Relaxed structures from a DFT study of Sc on W's site at the ⟨100⟩ edge dislocation in W (Im-3m)

They can include metastable forms and reference structures, such as a clean host or a free molecule. Learned potentials proposed many of the starting structures, and made any amorphous part.

The defect in the dipole's cell (ScW587), relaxed in PBEsol with the first 382 atoms held:
588
Lattice="33.445 0 0 0.0809 31.2054 2.2307 0 0 8.9226" pbc="T T T"
W 2.45 0.112 2.232
W 15.821 0.064 2.232
W 5.795 0.27 2.232
W 12.425 0.322 2.232
W 9.115 0.389 2.233
W 24.232 1.835 2.231
W 20.968 1.888 2.232
W 27.504 1.912 2.231
W 30.802 2.045 2.232
W 17.658 2.068 2.232
W 0.664 2.185 2.232
W 3.999 2.333 2.232
W 14.274 2.309 2.232
W 7.396 2.539 2.232
W 10.779 2.627 2.232
W 22.636 4.068 2.231
W 25.859 4.076 2.231
W 19.402 4.161 2.232
W 29.096 4.163 2.231
W 16.137 4.323 2.232
W 32.348 4.284 2.231
W 2.171 4.414 2.232
W 12.809 4.541 2.233
W 5.481 4.56 2.232
W 8.957 4.834 2.232
W 21.084 6.326 2.231
W 24.266 6.288 2.231
W 27.449 6.329 2.231
W 17.896 6.437 2.232
W 30.641 6.422 2.231
W 0.392 6.541 2.232
W 14.69 6.59 2.232
W 3.595 6.667 2.232
W 11.393 6.681 2.233
W 6.807 6.814 2.232
W 22.718 8.534 2.231
W 25.854 8.534 2.232
W 19.59 8.608 2.232
W 28.993 8.598 2.231
W 16.487 8.743 2.232
W 32.126 8.707 2.232
W 1.792 8.837 2.232
W 13.454 8.913 2.232
W 4.85 8.987 2.232
W 7.802 9.185 2.233
W 10.563 9.183 2.232
W 21.205 10.814 2.231
W 24.3 10.77 2.231
W 27.401 10.803 2.231
W 18.135 10.932 2.232
W 30.495 10.9 2.231
W 0.12 11.032 2.232
W 15.109 11.109 2.232
W 3.159 11.185 2.232
W 12.132 11.34 2.232
W 6.156 11.366 2.233
W 9.147 11.52 2.232
W 31.969 13.237 2.232
W 16.683 13.304 2.232
W 1.557 13.392 2.232
W 13.679 13.516 2.232
W 4.576 13.559 2.232
W 7.603 13.698 2.233
W 10.657 13.694 2.232
W 33.437 15.603 2.232
W 15.21 15.702 2.232
W 3.022 15.76 2.233
W 6.063 15.893 2.233
W 9.124 15.944 2.233
W 12.184 15.875 2.233
W 1.46 17.969 2.232
W 4.512 18.101 2.233
W 13.72 18.072 2.232
W 7.584 18.179 2.233
W 10.661 18.172 2.233
W 2.935 20.306 2.233
W 6.028 20.403 2.233
W 9.13 20.437 2.233
W 12.224 20.392 2.233
W 4.436 22.608 2.233
W 7.576 22.673 2.232
W 10.712 22.672 2.233
W 2.789 24.784 2.233
W 5.981 24.877 2.233
W 9.164 24.918 2.233
W 12.345 24.88 2.233
W 1.082 26.922 2.233
W 4.334 27.044 2.233
W 14.027 27.045 2.232
W 7.571 27.131 2.233
W 10.794 27.138 2.233
W 32.765 29.021 2.232
W 15.771 29.138 2.232
W 2.628 29.161 2.232
W 5.926 29.295 2.233
W 12.462 29.318 2.232
W 9.198 29.371 2.233
W 17.608 31.142 2.232
W 30.98 31.095 2.232
W 0.782 0.036 4.463
W 4.119 0.189 4.463
W 14.101 0.205 4.463
W 7.46 0.346 4.463
W 10.766 0.388 4.463
W 22.601 1.844 4.462
W 25.863 1.861 4.462
W 19.317 1.969 4.462
W 29.15 1.976 4.462
W 32.454 2.115 4.462
W 15.971 2.182 4.463
W 2.324 2.257 4.463
W 5.684 2.424 4.463
W 12.457 2.529 4.462
W 9.075 2.605 4.463
W 21.022 4.102 4.462
W 24.245 4.059 4.462
W 27.475 4.113 4.462
W 17.77 4.238 4.462
W 30.719 4.221 4.462
W 0.532 4.348 4.462
W 14.488 4.428 4.463
W 3.808 4.481 4.462
W 7.179 4.674 4.463
W 10.594 4.912 4.462
W 22.674 6.297 4.462
W 25.855 6.3 4.462
W 19.489 6.374 4.462
W 29.042 6.37 4.462
W 16.29 6.512 4.463
W 32.237 6.48 4.462
W 1.988 6.603 4.462
W 5.187 6.731 4.463
W 13.061 6.655 4.463
W 8.479 6.904 4.462
W 24.284 8.525 4.462
W 21.151 8.563 4.462
W 27.423 8.559 4.462
W 30.56 8.65 4.462
W 18.032 8.67 4.462
W 0.24 8.77 4.463
W 14.951 8.826 4.463
W 3.329 8.908 4.463
W 11.968 9.009 4.462
W 6.335 9.067 4.464
W 9.197 9.36 4.463
W 22.75 10.782 4.462
W 25.85 10.777 4.462
W 28.95 10.845 4.462
W 19.666 10.865 4.462
W 16.614 11.014 4.463
W 32.033 10.962 4.462
W 1.644 11.107 4.463
W 13.614 11.212 4.463
W 4.661 11.273 4.463
W 7.637 11.475 4.463
W 10.658 11.481 4.463
W 0.043 13.313 4.463
W 15.179 13.408 4.463
W 3.068 13.475 4.463
W 6.085 13.639 4.463
W 12.176 13.619 4.463
W 9.13 13.722 4.463
W 1.507 15.683 4.463
W 4.54 15.831 4.463
W 13.7 15.797 4.463
W 7.59 15.933 4.464
W 10.656 15.926 4.463
W 2.984 18.04 4.463
W 12.194 18.133 4.463
W 6.046 18.15 4.464
W 9.123 18.187 4.464
W 4.48 20.361 4.463
W 7.579 20.429 4.463
W 10.68 20.424 4.464
W 2.869 22.557 4.463
W 6.007 22.647 4.463
W 12.279 22.643 4.463
W 9.146 22.681 4.463
W 4.387 24.836 4.464
W 7.574 24.906 4.463
W 10.756 24.91 4.463
W 2.711 26.986 4.463
W 5.955 27.093 4.463
W 9.185 27.148 4.463
W 12.408 27.104 4.463
W 0.975 29.091 4.463
W 4.28 29.231 4.463
W 14.113 29.237 4.463
W 7.566 29.345 4.463
W 10.829 29.363 4.463
W 32.647 31.17 4.463
W 2.45 0.112 6.693
W 15.821 0.064 6.694
W 5.795 0.27 6.694
W 12.425 0.322 6.694
W 9.115 0.389 6.694
W 24.232 1.835 6.693
W 20.968 1.888 6.693
W 27.504 1.912 6.693
W 30.802 2.045 6.693
W 17.658 2.068 6.693
W 0.664 2.185 6.693
W 3.999 2.333 6.693
W 14.274 2.309 6.694
W 7.396 2.539 6.694
W 10.779 2.627 6.694
W 22.636 4.068 6.693
W 25.859 4.076 6.693
W 19.402 4.161 6.693
W 29.096 4.163 6.693
W 16.137 4.323 6.693
W 32.348 4.284 6.693
W 2.171 4.414 6.693
W 12.809 4.541 6.694
W 5.481 4.56 6.694
W 8.957 4.834 6.694
W 21.084 6.326 6.693
W 24.266 6.288 6.693
W 27.449 6.329 6.693
W 17.896 6.437 6.693
W 30.641 6.422 6.693
W 0.392 6.541 6.693
W 14.69 6.59 6.693
W 3.595 6.667 6.693
W 11.393 6.681 6.694
W 6.807 6.814 6.693
W 22.718 8.534 6.693
W 25.854 8.534 6.693
W 19.59 8.608 6.693
W 28.993 8.598 6.693
W 16.487 8.743 6.693
W 32.126 8.707 6.693
W 1.792 8.837 6.693
W 13.454 8.913 6.693
W 4.85 8.987 6.694
W 7.802 9.185 6.694
W 10.563 9.183 6.694
W 21.205 10.814 6.693
W 24.3 10.77 6.692
W 27.401 10.803 6.693
W 18.135 10.932 6.693
W 30.495 10.9 6.693
W 0.12 11.032 6.693
W 15.109 11.109 6.693
W 3.159 11.185 6.693
W 12.132 11.34 6.693
W 6.156 11.366 6.694
W 9.147 11.52 6.694
W 31.969 13.237 6.693
W 16.683 13.304 6.693
W 1.557 13.392 6.693
W 13.679 13.516 6.694
W 4.576 13.559 6.694
W 7.603 13.698 6.694
W 10.657 13.694 6.694
W 33.437 15.603 6.694
W 15.21 15.702 6.693
W 3.022 15.76 6.694
W 6.063 15.893 6.694
W 9.124 15.944 6.694
W 12.184 15.875 6.694
W 1.46 17.969 6.694
W 4.512 18.101 6.694
W 13.72 18.072 6.694
W 7.584 18.179 6.694
W 10.661 18.172 6.694
W 2.935 20.306 6.694
W 6.028 20.403 6.694
W 9.13 20.437 6.694
W 12.224 20.392 6.694
W 4.436 22.608 6.694
W 7.576 22.673 6.694
W 10.712 22.672 6.694
W 2.789 24.784 6.694
W 5.981 24.877 6.694
W 9.164 24.918 6.694
W 12.345 24.88 6.694
W 1.082 26.922 6.694
W 4.334 27.044 6.694
W 14.027 27.045 6.694
W 7.571 27.131 6.694
W 10.794 27.138 6.694
W 32.765 29.021 6.693
W 15.771 29.138 6.694
W 2.628 29.161 6.694
W 5.926 29.295 6.694
W 12.462 29.318 6.694
W 9.198 29.371 6.694
W 17.608 31.142 6.693
W 30.98 31.095 6.693
W 0.782 0.036 8.924
W 4.119 0.189 8.924
W 14.101 0.205 8.925
W 7.46 0.346 8.925
W 10.766 0.388 8.925
W 22.601 1.844 8.924
W 25.863 1.861 8.924
W 19.317 1.969 8.924
W 29.15 1.976 8.924
W 32.454 2.115 8.924
W 15.971 2.182 8.924
W 2.324 2.257 8.924
W 5.684 2.424 8.925
W 12.457 2.529 8.924
W 9.075 2.605 8.925
W 21.022 4.102 8.924
W 24.245 4.059 8.924
W 27.475 4.113 8.924
W 17.77 4.238 8.924
W 30.719 4.221 8.924
W 0.532 4.348 8.924
W 14.488 4.428 8.925
W 3.808 4.481 8.924
W 7.179 4.674 8.924
W 10.594 4.912 8.924
W 22.674 6.297 8.924
W 25.855 6.3 8.924
W 19.489 6.374 8.924
W 29.042 6.37 8.923
W 16.29 6.512 8.924
W 32.237 6.48 8.924
W 1.988 6.603 8.924
W 5.187 6.731 8.925
W 13.061 6.655 8.925
W 8.479 6.904 8.924
W 24.284 8.525 8.924
W 21.151 8.563 8.924
W 27.423 8.559 8.924
W 30.56 8.65 8.924
W 18.032 8.67 8.924
W 0.24 8.77 8.924
W 14.951 8.826 8.924
W 3.329 8.908 8.924
W 11.968 9.009 8.924
W 6.335 9.067 8.925
W 9.196 9.36 8.925
W 22.75 10.782 8.924
W 25.85 10.777 8.924
W 28.95 10.845 8.924
W 19.666 10.865 8.924
W 16.614 11.014 8.925
W 32.033 10.962 8.924
W 1.644 11.107 8.925
W 13.614 11.212 8.924
W 4.661 11.273 8.925
W 7.637 11.475 8.925
W 10.658 11.481 8.925
W 0.043 13.313 8.925
W 15.179 13.408 8.924
W 3.068 13.475 8.924
W 6.085 13.639 8.925
W 12.176 13.619 8.925
W 9.13 13.722 8.925
W 1.507 15.683 8.924
W 4.54 15.831 8.924
W 13.7 15.797 8.924
W 7.59 15.933 8.924
W 10.656 15.926 8.924
W 2.984 18.04 8.924
W 12.194 18.133 8.924
W 6.046 18.15 8.924
W 9.123 18.187 8.924
W 4.48 20.361 8.924
W 7.579 20.429 8.924
W 10.68 20.424 8.924
W 2.869 22.557 8.924
W 6.007 22.647 8.924
W 12.279 22.643 8.924
W 9.146 22.681 8.924
W 4.387 24.836 8.924
W 7.574 24.906 8.924
W 10.756 24.91 8.924
W 2.711 26.986 8.924
W 5.955 27.093 8.924
W 9.185 27.148 8.924
W 12.408 27.104 8.924
W 0.975 29.091 8.924
W 4.28 29.231 8.924
W 14.113 29.237 8.924
W 7.566 29.345 8.924
W 10.829 29.363 8.924
W 32.647 31.17 8.924
W 22.772 13.033 2.23
W 25.848 13.029 2.23
W 19.711 13.129 2.232
W 28.918 13.108 2.231
W 21.249 15.326 2.229
W 24.309 15.261 2.231
W 27.368 15.321 2.229
W 18.22 15.495 2.232
W 30.406 15.452 2.232
W 22.778 17.506 2.232
W 25.825 17.518 2.233
W 19.749 17.673 2.229
W 28.848 17.657 2.229
W 31.87 17.817 2.232
W 16.744 17.894 2.231
W 24.289 19.705 2.215
W 21.284 19.823 2.234
W 27.269 19.858 2.231
W 30.266 20.026 2.229
W 18.31 20.081 2.231
W 33.308 20.175 2.232
W 15.289 20.272 2.232
W 28.577 22.232 2.225
W 19.955 22.267 2.23
W 31.635 22.369 2.231
W 1.303 22.498 2.232
W 16.932 22.457 2.232
W 13.836 22.599 2.232
W 22.011 24.38 2.216
W 26.598 24.441 2.229
W 29.839 24.541 2.231
W 18.738 24.605 2.232
W 33.039 24.664 2.233
W 15.536 24.771 2.232
W 24.131 26.279 2.21
W 20.686 26.626 2.235
W 27.996 26.651 2.24
W 31.268 26.792 2.233
W 17.311 26.878 2.232
W 22.599 28.633 2.233
W 25.985 28.616 2.228
W 19.179 28.889 2.232
W 29.447 28.881 2.237
W 24.311 30.807 2.231
W 20.992 30.911 2.232
W 27.621 30.926 2.235
W 22.837 21.934 2.269
W 25.628 22.052 2.272
W 24.309 13.018 4.462
W 21.238 13.072 4.462
W 27.385 13.06 4.462
W 18.192 13.207 4.462
W 30.445 13.169 4.462
W 22.777 15.275 4.462
W 25.842 15.274 4.462
W 19.73 15.399 4.462
W 28.889 15.38 4.462
W 31.922 15.526 4.463
W 16.714 15.598 4.462
W 24.303 17.485 4.461
W 21.253 17.569 4.461
W 27.343 17.576 4.461
W 30.359 17.737 4.462
W 18.247 17.784 4.462
W 33.385 17.895 4.462
W 15.235 17.992 4.462
W 22.781 19.696 4.461
W 25.786 19.74 4.461
W 28.762 19.943 4.462
W 19.807 19.964 4.462
W 31.781 20.102 4.462
W 1.395 20.244 4.463
W 16.808 20.184 4.462
W 13.761 20.341 4.463
W 24.225 21.887 4.461
W 21.442 22.137 4.461
W 27.085 22.153 4.461
W 30.091 22.302 4.462
W 18.467 22.363 4.462
W 33.186 22.436 4.463
W 15.394 22.537 4.462
W 24.912 24.405 4.463
W 20.358 24.494 4.462
W 28.234 24.481 4.462
W 31.443 24.602 4.463
W 1.193 24.725 4.463
W 17.144 24.693 4.462
W 13.941 24.835 4.463
W 22.503 26.413 4.463
W 26.281 26.56 4.462
W 29.64 26.728 4.462
W 18.99 26.766 4.462
W 32.903 26.857 4.463
W 15.668 26.969 4.463
W 24.308 28.562 4.462
W 20.917 28.737 4.462
W 27.754 28.783 4.462
W 17.472 29.019 4.462
W 31.112 28.953 4.462
W 22.658 30.836 4.462
W 25.958 30.84 4.462
W 19.312 31.015 4.462
W 29.305 31.018 4.462
W 25.629 22.052 6.649
W 22.772 13.033 6.693
W 25.848 13.029 6.694
W 19.711 13.129 6.693
W 28.918 13.108 6.692
W 21.249 15.326 6.694
W 24.309 15.261 6.692
W 27.368 15.321 6.694
W 18.22 15.495 6.692
W 30.406 15.452 6.692
W 22.778 17.506 6.691
W 25.825 17.518 6.69
W 19.748 17.673 6.694
W 28.848 17.657 6.695
W 31.87 17.817 6.693
W 16.744 17.894 6.693
W 24.29 19.705 6.707
W 21.285 19.822 6.689
W 27.269 19.858 6.691
W 30.266 20.026 6.695
W 18.31 20.081 6.693
W 33.308 20.175 6.693
W 15.289 20.272 6.692
W 22.836 21.931 6.652
W 28.577 22.231 6.698
W 19.956 22.267 6.694
W 31.635 22.369 6.694
W 1.304 22.498 6.694
W 16.932 22.457 6.693
W 13.836 22.599 6.694
W 22.011 24.379 6.707
W 26.597 24.441 6.698
W 29.839 24.541 6.694
W 18.738 24.605 6.693
W 33.039 24.664 6.693
W 15.536 24.771 6.693
W 24.131 26.278 6.714
W 20.686 26.625 6.689
W 27.996 26.651 6.685
W 31.268 26.792 6.693
W 17.311 26.879 6.693
W 22.6 28.633 6.693
W 25.985 28.616 6.696
W 19.179 28.889 6.692
W 29.447 28.881 6.688
W 24.311 30.807 6.693
W 20.992 30.911 6.692
W 27.621 30.927 6.689
W 24.309 13.02 8.923
W 21.238 13.072 8.923
W 27.385 13.06 8.923
W 18.192 13.209 8.924
W 30.445 13.17 8.924
W 22.777 15.28 8.923
W 25.842 15.28 8.923
W 19.731 15.401 8.923
W 28.889 15.381 8.923
W 31.923 15.526 8.924
W 16.713 15.598 8.924
W 24.302 17.488 8.923
W 21.261 17.585 8.923
W 27.333 17.591 8.923
W 30.356 17.737 8.923
W 18.248 17.782 8.923
W 33.384 17.896 8.924
W 15.236 17.992 8.924
W 22.784 19.732 8.923
W 25.776 19.77 8.922
W 28.765 19.945 8.923
W 19.799 19.963 8.923
W 31.783 20.102 8.923
W 1.395 20.244 8.924
W 16.806 20.185 8.923
W 13.761 20.341 8.924
W 21.436 22.111 8.924
Sc 24.186 22.083 8.921
W 27.059 22.157 8.922
W 30.087 22.302 8.924
W 18.464 22.361 8.923
W 33.185 22.436 8.924
W 15.392 22.536 8.924
W 20.355 24.49 8.923
W 28.248 24.485 8.923
W 24.927 24.637 8.929
W 31.443 24.602 8.924
W 1.194 24.725 8.924
W 17.144 24.692 8.924
W 13.941 24.835 8.924
W 22.434 26.437 8.924
W 26.371 26.609 8.925
W 29.644 26.733 8.924
W 18.99 26.765 8.924
W 32.904 26.857 8.924
W 15.668 26.968 8.924
W 24.306 28.564 8.923
W 20.903 28.745 8.923
W 27.804 28.818 8.923
W 17.472 29.019 8.924
W 31.117 28.954 8.923
W 22.657 30.836 8.924
W 25.959 30.842 8.923
W 19.31 31.018 8.924
W 29.313 31.025 8.924
